When the reaction MoCp2Cl2* + Al(CH3)3* → MoCp2Cl* + Al(CH3)3Cl* on Mo(110) is calculated with harmonic transition-state theory on RPBE//rev-vdW-DF2 (remark: the barrier may be far too high, as the path may not begin at the reactant's lowest pose; only an estimate, as no saddle converged), the log10(k_f/s⁻¹) at 200 °C, per site at unit coverages is 7.2, the log10(k_f/s⁻¹) at 300 °C, per site at unit coverages is 8.2 and the log10(k_f/s⁻¹) at 400 °C, per site at unit coverages is 9.0. We ran harmonic transition-state theory on RPBE//rev-vdW-DF2 on the reaction Si2H6* + Cl* → SiH3SiH2* + HCl* on Ru(0001) precovered with 5.9 Cl per nm² (1.02 nm² cell) (remark: an adsorbate has partly split; it may split as it lands; the barrier may be too high, as the path starts above the reactants' lowest state; a lower path, on which other bonds change too, may exist; the barrier may be too low, as DFT didn't follow the whole path) and found that its log10(k_f/s⁻¹) at 200 °C, per site at unit coverages is -7.4, its log10(k_f/s⁻¹) at 300 °C, per site at unit coverages is -3.8 and its log10(k_f/s⁻¹) at 400 °C, per site at unit coverages is -1.3. We ran harmonic transition-state theory on RPBE//rev-vdW-DF2 on the reaction SiCl* + H* → HCl* + Si* on Co/Si-terminated CoSi2(110) and found that its log10(k_f/s⁻¹) at 200 °C, per site at unit coverages is -6.0, its log10(k_f/s⁻¹) at 300 °C, per site at unit coverages is -2.5, its log10(k_f/s⁻¹) at 400 °C, per site at unit coverages is -0.1 and its log10(k_rev/s⁻¹) at 300 °C, per site at unit coverages is 9.7. When the reaction Ti(N(CH3)2)2Cl2* → Ti(N(CH3)2)Cl2* + N(CH3)2* on Si-terminated C54-TiSi2(111) precovered with 7.3 CH3 per nm² (1.36 nm² cell) is calculated with harmonic transition-state theory on r²SCAN+rVV10//rev-vdW-DF2 (remark: the same calculation in rev-vdW-DF2 missed its lab check on clean surfaces' barriers; the surface itself rearranges; the layer rearranges into a lower form than its reference; an adsorbed state may be short-lived; the layer has a lower arrangement that the search missed; counts from the reactant's rearranged layer; the top may be too high, as its layer is in a higher form than the reactant's; may include a further rebuilding of the surface; a lower path, on which other bonds change too, may exist; may be too fast, as any rise to the separated fragments isn't counted), the log10(k_f/s⁻¹) at 200 °C is -26.4, the log10(k_f/s⁻¹) at 300 °C is -20.2 and the log10(k_f/s⁻¹) at 400 °C is -15.8. When the reaction Ni(CH2CHCH)(Cp)* → Ni(Cp)* + CH2CHCH* on Al-terminated Ni2Al3(10-11) is calculated with harmonic transition-state theory on RPBE//rev-vdW-DF2, the log10(k_f/s⁻¹) at 200 °C is 11.2, the log10(k_f/s⁻¹) at 300 °C is 11.5, the log10(k_f/s⁻¹) at 400 °C is 11.7 and the log10(k_rev/s⁻¹) at 300 °C, per site at unit coverages is 1.8. When SiCl4* dissociating to SiCl3* + Cl* on Ni/Si-terminated NiSi(111) at 1.9 acac/nm² (1.54 nm² cell, acac: acetylacetonate) is calculated with harmonic transition-state theory on optB88-vdW//rev-vdW-DF2 (remark: the same calculation in rev-vdW-DF2 missed its lab check on clean surfaces' barriers; the barrier may be too low, as DFT didn't follow the whole path; may be too fast, as any rise to the separated fragments isn't counted), the log10(k_f/s⁻¹) at 200 °C is 4.9, the log10(k_f/s⁻¹) at 300 °C is 6.4, the log10(k_f/s⁻¹) at 400 °C is 7.5 and the log10(s_r) at 300 °C, with s_r the reactive sticking coefficient without blocking by the layer is -3.6. When the reaction SiBr4* → SiBr3* + Br* on Si-terminated Mo5Si3(110) is calculated with harmonic transition-state theory on r²SCAN+rVV10//rev-vdW-DF2 (remark: the same calculation in rev-vdW-DF2 missed its lab check on barriers), the log10(k_f/s⁻¹) at 200 °C is 8.4, the log10(k_f/s⁻¹) at 300 °C is 9.2, the log10(k_f/s⁻¹) at 400 °C is 9.8, the log10(k_rev/s⁻¹) at 300 °C, per site at unit coverages is -6.1 and the log10 of the reactive sticking probability at 300 °C is -3.1. When the bond-breaking step HCHO* → CH2* + O* on chlorine-precovered rhodium (111), 6.0 Cl nm⁻² (1.01 nm² cell) is calculated with harmonic transition-state theory on rev-vdW-DF2 (remark: this method missed its lab check on clean surfaces' barriers), the log10(k_f/s⁻¹) at 200 °C is -1.2, the log10(k_f/s⁻¹) at 300 °C is 1.1, the log10(k_f/s⁻¹) at 400 °C is 2.7, the log10(k_rev/s⁻¹) at 300 °C, per site at unit coverages is 3.3 and the log10(s_r) at 300 °C, with s_r the reactive sticking coefficient without blocking by the layer is -10.0. We ran harmonic transition-state theory on rev-vdW-DF2 on the reaction CH3CH(CH3)NH2* → CH3CH(CH3)NH* + H* on Al/Cu-terminated θ-CuAl2(101) (remark: this method missed its lab check on barriers) and found that its log10(k_f/s⁻¹) at 200 °C is 4.4, its log10(k_f/s⁻¹) at 300 °C is 5.9, its log10(k_f/s⁻¹) at 400 °C is 7.0, its log10(k_rev/s⁻¹) at 300 °C, per site at unit coverages is 2.7 and its log10 of the reactive sticking probability at 300 °C is -1.3. When the dissociation of adsorbed SiI2CH3 to adsorbed CH3 and SiI2 on Sc/Si-terminated ScSi(010) (c < a < b setting) is calculated with harmonic transition-state theory on RPBE//rev-vdW-DF2 (remark: only an estimate, as no saddle converged; a reactant or product has no intact minimum; further bonds break past the saddle), the log10(k_f/s⁻¹) at 200 °C is 7.1, the log10(k_f/s⁻¹) at 300 °C is 8.1 and the log10(k_f/s⁻¹) at 400 °C is 8.8. When the reaction Ti(N(CH3)2)Cl* → TiCl* + N(CH3)2* on N/Ti-terminated TiN(100) is calculated with harmonic transition-state theory on RPBE//rev-vdW-DF2 (remark: an earlier saddle may be higher), the log10(k_f/s⁻¹) at 200 °C is -4.1, the log10(k_f/s⁻¹) at 300 °C is -1.0, the log10(k_f/s⁻¹) at 400 °C is 1.1 and the log10(k_rev/s⁻¹) at 300 °C, per site at unit coverages is 10.7. When the reaction Al(CH3)2Cl* + ZrI4* → Al(CH3)2ClI* + ZrI3* on Al-terminated D023-ZrAl3(110) is calculated with harmonic transition-state theory on r²SCAN+rVV10//rev-vdW-DF2 (remark: the same calculation in rev-vdW-DF2 missed its lab check on barriers; only an estimate, as no saddle converged), the log10(k_f/s⁻¹) at 200 °C, per site at unit coverages is 0.4, the log10(k_f/s⁻¹) at 300 °C, per site at unit coverages is 2.7, the log10(k_f/s⁻¹) at 400 °C, per site at unit coverages is 4.3 and the log10(k_rev/s⁻¹) at 300 °C, per site at unit coverages is 8.3. When Ir(chd)(ads) + O(ads) → Ir(ads) + cyclo[CH(O)CHCH2CH2CHCH](ads) on Ir(100) (chd: 1,3-cyclohexadiene) is calculated with harmonic transition-state theory on optB88-vdW//rev-vdW-DF2 (remark: the same calculation in rev-vdW-DF2 missed its lab check on barriers; the saddle is only one stage's, and another may be higher; DFT didn't follow the whole path), the log10(k_f/s⁻¹) at 200 °C, per site at unit coverages is -10.0, the log10(k_f/s⁻¹) at 300 °C, per site at unit coverages is -6.2, the log10(k_f/s⁻¹) at 400 °C, per site at unit coverages is -3.5 and the log10(k_rev/s⁻¹) at 300 °C, per site at unit coverages is -1.2. When Cl loss from adsorbed AlCl3 to give AlCl2* and Cl* on the Al/Co termination of CoAl(110) after preadsorption of 3.3 CH2CHCH2/nm² (0.91 nm² cell) is calculated with harmonic transition-state theory on optB88-vdW//rev-vdW-DF2 (remark: the same calculation in rev-vdW-DF2 missed its lab check on clean surfaces' barriers; the barrier may be too high, as the path starts above the reactants' lowest state; the saddle has no imaginary mode on a rigid slab; the layer rearranges into a higher form than its reference, and a lower one may exist; may be too fast, as any rise to the separated fragments isn't counted), the log10(k_f/s⁻¹) at 200 °C is 5.1, the log10(k_f/s⁻¹) at 300 °C is 6.4, the log10(k_f/s⁻¹) at 400 °C is 7.3 and the log10(s_r) at 300 °C, with s_r the reactive sticking coefficient without blocking by the layer is 0.0. We ran harmonic transition-state theory on rev-vdW-DF2 on Al–CH3CH(CH2)CH3 bond scission in Al(CH3CH(CH2)CH3)2Cl* yielding Al(CH3CH(CH2)CH3)Cl* and CH3CH(CH2)CH3* on the Al/Ru-terminated RuAl(110) slab (remark: this method missed its lab check on barriers) and found that its log10(k_f/s⁻¹) at 200 °C is 10.8, its log10(k_f/s⁻¹) at 300 °C is 11.2, its log10(k_f/s⁻¹) at 400 °C is 11.5, its log10(k_rev/s⁻¹) at 300 °C, per site at unit coverages is 8.0 and its log10 of the reactive sticking probability at 300 °C is 0.0. We ran harmonic transition-state theory on r²SCAN+rVV10//rev-vdW-DF2 on the reaction AlH(N(CH3)2)2* → AlH(N(CH3)2)* + N(CH3)2* on Al-terminated NiAl(100) (remark: the same calculation in rev-vdW-DF2 missed its lab check on barriers) and found that its log10(k_f/s⁻¹) at 200 °C is 3.7, its log10(k_f/s⁻¹) at 300 °C is 5.4, its log10(k_f/s⁻¹) at 400 °C is 6.7, its log10(k_rev/s⁻¹) at 300 °C, per site at unit coverages is 5.2 and its log10 of the reactive sticking probability at 300 °C is 0.0. When the reaction SiH3CH3* → CH3* + SiH3* on Si-terminated NiSi2(111) precovered with 15.6 Si per nm² (1.15 nm² cell) is calculated with harmonic transition-state theory on r²SCAN+rVV10//rev-vdW-DF2 (remark: the same calculation in rev-vdW-DF2 missed its lab check on clean surfaces' barriers), the log10(k_f/s⁻¹) at 200 °C is -8.0, the log10(k_f/s⁻¹) at 300 °C is -4.6, the log10(k_f/s⁻¹) at 400 °C is -2.3 and the log10 of the reactive sticking probability at 300 °C is -17.3. When the elementary step TiCl2* → TiCl* + Cl* at the Si/Ti-terminated (0001) surface of Ti5Si3 is calculated with harmonic transition-state theory on RPBE//rev-vdW-DF2 (remark: the program warned about an electronic state), the log10(k_f/s⁻¹) at 200 °C is 8.7, the log10(k_f/s⁻¹) at 300 °C is 9.4, the log10(k_f/s⁻¹) at 400 °C is 9.8 and the log10(k_rev/s⁻¹) at 300 °C, per site at unit coverages is 6.6. When the reaction SiH4* + Cl* → SiH3* + HCl* on Si-terminated tetragonal MoSi2(112) precovered with 8.1 Cl per nm² (1.24 nm² cell) is calculated with harmonic transition-state theory on r²SCAN+rVV10//rev-vdW-DF2 (remark: the same calculation in rev-vdW-DF2 missed its lab check on clean surfaces' barriers; the surface itself rearranges; the layer has a lower arrangement that the search missed; the barrier may be too high, as the path starts above the reactants' lowest state; the layer rearranges into a higher form than its reference, and a lower one may exist; may include a further rebuilding of the surface), the log10(k_f/s⁻¹) at 200 °C, per site at unit coverages is -9.9, the log10(k_f/s⁻¹) at 300 °C, per site at unit coverages is -6.1 and the log10(k_f/s⁻¹) at 400 °C, per site at unit coverages is -3.5. When the reaction SiH2Cl2* → SiH2Cl* + Cl* on Si-terminated tetragonal WSi2(112) precovered with 14.5 Si per nm² (1.24 nm² cell) is calculated with harmonic transition-state theory on r²SCAN+rVV10//rev-vdW-DF2 (remark: the same calculation in rev-vdW-DF2 missed its lab check on clean surfaces' barriers; the surface itself rearranges; the layer rearranges into a lower form than its reference; an adsorbed state may be short-lived; the search may have missed a lower arrangement of the layer), the log10(k_f/s⁻¹) at 200 °C is 5.9, the log10(k_f/s⁻¹) at 300 °C is 6.9 and the log10(k_f/s⁻¹) at 400 °C is 7.7. When the reaction AlCl3* → AlCl2* + Cl* on Al-terminated γ-TiAl(110) precovered with 8.8 CH3 per nm² (1.37 nm² cell) is calculated with harmonic transition-state theory on rev-vdW-DF2 (remark: this method missed its lab check on clean surfaces' barriers; the surface itself rearranges; the layer rearranges into a lower form than its reference; the layer has a lower arrangement that the search missed; counts from the reactant's rearranged layer; the search may have missed a lower arrangement of the layer; may include a further rebuilding of the surface; the layer is metastable; no saddle, and the path may rise further; may be too fast, as any rise to the separated fragments isn't counted), the log10(k_f/s⁻¹) at 200 °C is 10.8, the log10(k_f/s⁻¹) at 300 °C is 11.1 and the log10(k_f/s⁻¹) at 400 °C is 11.2. We ran harmonic transition-state theory on rev-vdW-DF2 on the reaction Hf(MeCp)(NH3)* → Hf(MeCp)(NH2)* + H* on Hf/N-terminated HfN(100) (remark: this method missed its lab check on barriers; the barrier may be too low, as DFT didn't follow the whole path) and found that its log10(k_f/s⁻¹) at 200 °C is 10.9, its log10(k_f/s⁻¹) at 300 °C is 11.1, its log10(k_f/s⁻¹) at 400 °C is 11.2 and its log10(k_rev/s⁻¹) at 300 °C, per site at unit coverages is -6.1. We ran harmonic transition-state theory on RPBE//rev-vdW-DF2 on the splitting of surface-bound AlH into adsorbed aluminum and hydrogen atoms on Ni(111) (remark: the saddle is mainly another motion than the bond's breaking) and found that its log10(k_f/s⁻¹) at 200 °C is 4.4, its log10(k_f/s⁻¹) at 300 °C is 5.9, its log10(k_f/s⁻¹) at 400 °C is 6.9 and its log10(k_rev/s⁻¹) at 300 °C, per site at unit coverages is 6.7. When the reaction SiH2Cl2* → SiH2Cl* + Cl* on Ni-terminated δ-Ni2Si(100) (axes b < a < c) precovered with 2.9 CH2CHCH2 per nm² (1.05 nm² cell) is calculated with harmonic transition-state theory on optB88-vdW//rev-vdW-DF2 (remark: the same calculation in rev-vdW-DF2 missed its lab check on clean surfaces' barriers; the layer rearranges into a higher form than its reference, and a lower one may exist), the log10(k_f/s⁻¹) at 200 °C is 2.4, the log10(k_f/s⁻¹) at 300 °C is 4.3, the log10(k_f/s⁻¹) at 400 °C is 5.6, the log10(k_rev/s⁻¹) at 300 °C, per site at unit coverages is 2.4 and the log10(s_r) at 300 °C, with s_r the reactive sticking coefficient without blocking by the layer is -2.4.